First-principles data

We ran RPBE//r2SCAN+rVV10 on the reaction Hf-O-H* + SiH(NMe2)3 → Hf-O-SiH(NMe2)2* + HNMe2 (next cycle's ligand exchange; following O-H* + HfCl4 → O-HfCl3* + HCl and then O-HfCl3* + H2O → O-HfCl2(OH)* + HCl and then O-HfCl2(OH)* + H2O → O-HfCl(OH)2* + HCl and then O-HfCl(OH)2* + H2O → O-Hf(OH)3* + HCl; the grafted Hf is bonded to one O and one OH of the surface) on α-cristobalite SiO2(101) with 4.9 single silanols per nm² (1.63 nm² cell) (remark: r2SCAN+rVV10 missed its lab check on barriers) and found that its ΔE‡ (from the adsorbed state) is 0.61 eV, its ETS relative to separated reactants is 0.91 eV, its barrier for the back reaction of the adsorbed products is 1.14 eV and its overall activation energy, largest rise from any state to a later one, with desorption included is 0.96 eV.
We ran r2SCAN+rVV10 on the reaction SiH2Cl* → SiH2* + Cl* (decomposition of an adsorbed fragment; the group's Cl moves to a surface Si atom that is three or more bonds from its site, and its Si atom bonds to a surface Si atom that is two bonds from its site) at the two atoms of one dimer (Si-SiH2Cl and Si-Cl) on otherwise clean Si (001)-2×1 surface with +1.5% in-plane lattice strain (2.44 nm² cell) (remark: this method missed its lab check on barriers; a bare dimer is flat rather than buckled in some state; on this stretched face a flat dimer may be lower; the path was followed in a higher electronic state) and found that its activation barrier from the start of the path is 0.86 eV, its reverse barrier height Eb,rev is 1.60 eV and its overall activation energy, largest rise from any state to a later one is 0.86 eV.